Simulation summary

- substitutional Se on one S site with an adjacent S vacancy on the opposite side of free-standing monolayer 2H-MoS$_{2}$: HSE06 hybrid DFT (remark: such sites, shapes and spins missed their lab check) M$_{tot}$ (spin only, q = -1) 1 Bohr magnetons, shortest Se–Mo bond length, charge state -1 2.49 Å, Bader (QTAIM) charge of the Se atom, q = -1 -0.53 e
- V_C near the interface of SiO$_{2}$ on polar 4H-SiC surfaces (interface model 3), interface 2: SiO$_{2}$ on the (000$\bar{1}$) C-polar face of 4H-SiC, site 3.2 Å into the 4H-SiC, 4 Si neighbours: HSE06 hybrid DFT (remark: one site in one model) spin-only total magnetic moment of the supercell, charge state +1 1 Bohr magnetons, d$_{min}$(Si–Si) across the vacancy, q = +1 2.81 Å, peak single-atom spin from Hirshfeld population analysis, on Si, in the +1 charge state 0.16 Bohr magnetons
- interstitial O near the a-HfO$_{2}$/a-In$_{2}$O$_{3}$ interface, 1.7 Å into the amorphous HfO2 from interface 2, bonded to 2 In + 1 O at charge +2, bonded to 2 Hf + 1 In at charge -2: HSE06 hybrid DFT (remark: one site in one model; the defect moves or rebonds away from this site) spin-only total magnetic moment of the supercell, charge state -2 0.00 Bohr magnetons, nearest-neighbor distance of the O atom, to Hf, charge state -2 2.029 Å, q$_{IAO}$(O), charge state -2 -0.81 e
- a Ga vacancy near the interface of pseudomorphic Al0.5Ga0.5N on GaN(0001), 1.6 Å into the GaN from interface 2, the N face, (000-1), of GaN against Al0.5Ga0.5N, at a site bonded to 4 N: HSE06 hybrid DFT (remark: one site in one model) spin-only total magnetic moment of the supercell, charge state -1 2 Bohr magnetons, d$_{min}$(N–N) across the vacancy, q = -1 3.46 Å, peak single-atom spin from Hirshfeld population analysis, on N, in the -1 charge state 0.74 Bohr magnetons
- SiO2 on Si(110), Si dangling bond (backed by three Si, a centre of the Pb family) with added OH near the interface, 0.8 Å into the Si from interface 2: HSE06 hybrid DFT (remark: one site in one model) spin-only total magnetic moment of the supercell, charge state 0 0.00 Bohr magnetons
- N on O's site near the interface of amorphous SiO2 on amorphous InGaZnO4, 2.5 Å into the amorphous InGaZnO4 from interface 1, at a site bonded to 1 Ga + 1 In + 1 Zn: HSE06 hybrid DFT (remark: one site in one model) spin-only total magnetic moment of the supercell, charge state +2 1 Bohr magnetons, nearest-neighbor distance of the N atom, to O, charge state +2 1.336 Å, q$_{IAO}$(N), charge state +2 -0.47 e, peak single-atom spin from Hirshfeld population analysis, on N, in the +2 charge state 0.60 Bohr magnetons
- threefold-coordinated As bonded to two N and one O, in place of a Si dangling bond, near the Si$_{2}$N$_{2}$O/Si(001) interface, depth in a-Si$_{2}$N$_{2}$O = 3.4 Å, relative to interface 2: HSE06 hybrid DFT (remark: one site in one model) spin-only total magnetic moment of the supercell, charge state -1 1 Bohr magnetons, nearest-neighbor distance of the As atom, to N, charge state -1 1.866 Å, q$_{IAO}$(As), charge state -1 0.71 e, peak single-atom spin from Hirshfeld population analysis, on As, in the -1 charge state 0.60 Bohr magnetons
- an O vacancy with added N near the interface of SiO2 on the polar faces of Al0.25Ga0.75N, 1.0 Å into the amorphous SiO2 from interface 1, the metal face, (0001), of Al0.25Ga0.75N against SiO2: HSE06 hybrid DFT (remark: one site in one model) spin-only total magnetic moment of the supercell, charge state -1 0.00 Bohr magnetons, nearest-neighbor distance of the N atom, to Si, charge state -1 1.659 Å, q$_{IAO}$(N), charge state -1 -1.17 e
- V_O near the a-ZrO$_{2}$/a-SiO$_{2}$ interface, 3.0 Å from interface 2 in a-ZrO$_{2}$, coordinated by 4 Zr: HSE06 hybrid DFT (remark: one site in one model) spin-only total magnetic moment of the supercell, charge state +2 0.00 Bohr magnetons, d$_{min}$(Zr–Zr) across the vacancy, q = +2 3.35 Å
- N on O's site near the interface of amorphous HfO2 on amorphous In3GaZn2O8, 0.5 Å into the amorphous In3GaZn2O8 from interface 1, at a site bonded to 1 Ga + 1 Hf + 1 Zn: HSE06 hybrid DFT (remark: one site in one model; its depth differs with its charge) spin-only total magnetic moment of the supercell, charge state +4 1 Bohr magnetons, nearest-neighbor distance of the N atom, to O, charge state +4 1.308 Å, q$_{IAO}$(N), charge state +4 0.05 e, peak single-atom spin from Hirshfeld population analysis, on N, in the +4 charge state 0.60 Bohr magnetons
- interstitial hydrogen near the SiO$_{2}$/Ge(001) heterointerface, 2.4 Å inside a-SiO$_{2}$ from interface 2, coordinated by 1 O (q = +1) or 1 H (q = -1): HSE06 hybrid DFT (remark: one site in one model; its depth differs with its charge) spin-only total magnetic moment of the supercell, charge state +1 0.00 Bohr magnetons, nearest-neighbor distance of the H atom, to O, charge state +1 0.975 Å, q$_{IAO}$(H), charge state +1 0.42 e
- an O vacancy near the interface of amorphous HfO2 on amorphous Al2O3, 0.9 Å into the amorphous HfO2 from interface 1, at a site bonded to 1 Al + 2 Hf: HSE06 hybrid DFT (remark: one site in one model; the defect moves or rebonds away from this site) spin-only total magnetic moment of the supercell, charge state +2 0.00 Bohr magnetons, d$_{min}$(Hf–Hf) across the vacancy, q = +2 3.56 Å
- single O$_{2}$ molecule on suspended graphene with a two-atom vacancy surrounded by 4 O dopants substituting the rim carbons, TS geometry for crossing the membrane: HSE06-D3(BJ) on r2SCAN+rVV10 geometries net spin magnetic moment μ$_{s}$ 2 Bohr magnetons
- substitutional As on the Ga site near the interface of HfO$_{2}$ on GaAs(110), 1.1 Å into the GaAs from interface 2, the lower (110) face of GaAs against HfO$_{2}$, site bonded to 3 As + 1 O: HSE06 hybrid DFT (remark: one site in one model) spin-only total magnetic moment of the supercell, charge state -1 1 Bohr magnetons, distance from the As atom to its nearest bonded neighbour, As, charge state -1 2.426 Å, q$_{IAO}$(As), charge state -1 -0.07 e, peak single-atom spin from Hirshfeld population analysis, on As, in the -1 charge state 0.34 Bohr magnetons
- F-decorated O vacancy near the interface of amorphous La$_{2}$O$_{3}$ on amorphous SiO$_{2}$, depth in a-La$_{2}$O$_{3}$ = 1.8 Å, relative to interface 1: HSE06 hybrid DFT (remark: one site in one model) spin-only total magnetic moment of the supercell, charge state +3 0.00 Bohr magnetons, nearest-neighbor distance of the F atom, to La, charge state +3 2.411 Å, q$_{IAO}$(F), charge state +3 -0.51 e
- O interstitial near the amorphous Al$_{2}$O$_{3}$/bixbyite In$_{2}$O$_{3}$(001) interface, in amorphous Al$_{2}$O$_{3}$, 0.4 Å away from interface 2, relaxed coordination 2 × Al + 1 × In in charge state +2 and 4 × Al in charge state -2: HSE06 hybrid DFT (remark: one site in one model; the defect moves or rebonds away from this site) spin-only total magnetic moment of the supercell, charge state 0 0.00 Bohr magnetons, nearest-neighbor distance of the O atom, to Al, charge state 0 1.721 Å, q$_{IAO}$(O), charge state 0 -0.90 e
- near-interfacial H_i defect in the a-HfO$_{2}$/single-layer MoS$_{2}$ heterostructure, 0.4 Å deep on the ML MoS$_{2}$ side of interface 2, +1 charge state bonded to 1 O, -1 charge state bonded to 1 Hf: HSE06+D3(BJ) (remark: one site in one model) spin-only total magnetic moment of the supercell, charge state +1 0.00 Bohr magnetons, nearest-neighbor distance of the H atom, to O, charge state +1 0.961 Å, q$_{IAO}$(H), charge state +1 0.36 e
- a Si dangling bond (backed by two N and one O) with added O near the interface of Si4O5N2 on Si(001), 4.1 Å into the amorphous Si4O5N2 from interface 1: HSE06 hybrid DFT (remark: one site in one model; the passivant also bonds to other atoms; its rebonding leaves an atom further out short of a bond) spin-only total magnetic moment of the supercell, charge state +1 0.00 Bohr magnetons, nearest-neighbor distance of the O atom, to Si, charge state +1 1.642 Å, q$_{IAO}$(O), charge state +1 -0.92 e
- one F atom on unsupported pristine single-layer graphene, TS geometry for crossing the membrane: rev-vdW-DF2 on r2SCAN+rVV10 geometries (remark: bonds of the sheet break open) net spin magnetic moment μ$_{s}$ 0.92 Bohr magnetons
- one Cl atom on free-standing graphene with a divacancy, TS geometry for crossing the membrane: HSE06-D3(BJ) on r2SCAN+rVV10 geometries (remark: bonds of the sheet break open) net spin magnetic moment μ$_{s}$ 1 Bohr magnetons
- O interstitial (O_i) near the interface, o-Hf$_{0.5}$Zr$_{0.5}$O$_{2}$(100) on a-SiO$_{2}$, 0.5 Å into amorphous SiO$_{2}$ from interface 2, bonded to 1 O + 1 Zr at charge 0 and to 1 Hf + 1 Si + 1 Zr at charge -2: HSE06 hybrid DFT (remark: one site in one model) spin-only total magnetic moment of the supercell, charge state -2 0.00 Bohr magnetons, nearest-neighbor distance of the O atom, to Si, charge state -2 1.706 Å, q$_{IAO}$(O), charge state -2 -0.84 e
- In vacancy near the interface of In$_{0.5}$Ga$_{0.5}$As strained in-plane to the InP(001) lattice, 8.1 Å deep in In$_{0.5}$Ga$_{0.5}$As, measured from interface 1, 4-fold coordinated by As: HSE06 hybrid DFT (remark: one site in one model) spin-only total magnetic moment of the supercell, charge state -1 2 Bohr magnetons, d$_{min}$(As–As) across the vacancy, q = -1 3.60 Å, peak single-atom spin from Hirshfeld population analysis, on As, in the -1 charge state 0.49 Bohr magnetons
- V_O+Cl near the interface of the HfO$_{2}$/SiO$_{2}$/Si(001) stack, 0.1 Å into amorphous SiO$_{2}$ from interface 1, the upper Si(001) face against SiO$_{2}$: HSE06 hybrid DFT (remark: one site in one model; the passivant doesn't stay bonded at the defect; its rebonding leaves an atom further out short of a bond) spin-only total magnetic moment of the supercell, charge state 0 1 Bohr magnetons, nearest-neighbor distance of the Cl atom, to Si, charge state 0 2.130 Å, q$_{IAO}$(Cl), charge state 0 -0.34 e, peak single-atom spin from Hirshfeld population analysis, on Si, in the 0 charge state 0.43 Bohr magnetons
- Ge vacancy near the interface of pseudomorphic Si on Si0.75Ge0.25(001), 2.1 Å deep in Si$_{0.75}$Ge$_{0.25}$, measured from interface 1, 4-fold coordinated by Si: HSE06 hybrid DFT (remark: one site in one model) spin-only total magnetic moment of the supercell, charge state -2 0.00 Bohr magnetons, d$_{min}$(Si–Si) across the vacancy, q = -2 2.59 Å
- SiO2 on Si0.75Ge0.25(001) strained to Si, Si dangling bond (backed by two Si and one Ge, a model of the Pb1 centre) with added H near the interface, 1.0 Å into the Si0.75Ge0.25 from interface 1: HSE06 hybrid DFT (remark: one site in one model) spin-only total magnetic moment of the supercell, charge state 0 0.00 Bohr magnetons
- near-interface Al_Zn in an a-Al$_{2}$O$_{3}$/a-InGaZn$_{4}$O$_{7}$ stack, 2.4 Å from interface 2 in a-InGaZn$_{4}$O$_{7}$, coordinated by 4 O: HSE06 hybrid DFT (remark: one site in one model) spin-only total magnetic moment of the supercell, charge state +1 0.00 Bohr magnetons, nearest-neighbor distance of the Al atom, to O, charge state +1 1.757 Å, q$_{IAO}$(Al), charge state +1 1.13 e
- N on O's site near the interface of SiO2 on the polar faces of GaN, 1.2 Å into the amorphous SiO2 from interface 2, the N face, (000-1), of GaN against SiO2, at a site bonded to 2 Si: HSE06 hybrid DFT (remark: one site in one model) spin-only total magnetic moment of the supercell, charge state +3 0.00 Bohr magnetons, distance from the N atom to its nearest bonded neighbour, N, charge state +3 1.248 Å, q$_{IAO}$(N), charge state +3 -0.27 e
- near-interface oxygen vacancy in the a-Al$_{2}$O$_{3}$/SnO(001) stack, 4.9 Å from interface 2 in a-Al$_{2}$O$_{3}$, coordinated by 3 Al: HSE06+D3(BJ) (remark: one site in one model) spin-only total magnetic moment of the supercell, charge state +1 1 Bohr magnetons, d$_{min}$(Al–Al) across the vacancy, q = +1 3.19 Å, peak single-atom spin from Hirshfeld population analysis, on Al, in the +1 charge state 0.41 Bohr magnetons
- V_S–H complex near the a-HfO$_{2}$/1L-WS$_{2}$ interface, located in the single layer of WS$_{2}$, 1.5 Å off interface #1: HSE06+D3(BJ) (remark: one site in one model; the passivant doesn't stay bonded at the defect; its depth differs with its charge) spin-only total magnetic moment of the supercell, charge state +1 0.00 Bohr magnetons, nearest-neighbor distance of the H atom, to O, charge state +1 0.965 Å, q$_{IAO}$(H), charge state +1 0.35 e
- complex of one oxygen vacancy and 2 fluorine atoms near the m-HfO$_{2}$(001)/a-SiO$_{2}$ interface, z = 0.7 Å into m-HfO$_{2}$, with z = 0 at interface 1: HSE06 hybrid DFT (remark: one site in one model) spin-only total magnetic moment of the supercell, charge state +2 0.00 Bohr magnetons
- SiO$_{2}$ on Si$_{0.5}$Ge$_{0.5}$(001) pseudomorphic to Si, Si dangling bond (backed by two Si and one Ge, a centre of the Pb family) with added F near the interface, 0.9 Å from interface 1 on the Si$_{0.5}$Ge$_{0.5}$ side: HSE06 hybrid DFT (remark: one site in one model; the passivant doesn't stay bonded at the defect; the defect moves or rebonds away from this site; its rebonding leaves an atom further out short of a bond; its depth differs with its charge) spin-only total magnetic moment of the supercell, charge state -2 0.00 Bohr magnetons, nearest-neighbor distance of the F atom, to Si, charge state -2 1.589 Å, q$_{IAO}$(F), charge state -2 -0.54 e
- Ga vacancy with added H near the interface of amorphous SiO2 on β-Ga2O3(-201), distance into β-Ga$_{2}$O$_{3}$ from interface 1: 2.5 Å: HSE06 hybrid DFT (remark: one site in one model) spin-only total magnetic moment of the supercell, charge state 0 0.00 Bohr magnetons, nearest-neighbor distance of the H atom, to O, charge state 0 0.970 Å, q$_{IAO}$(H), charge state 0 0.41 e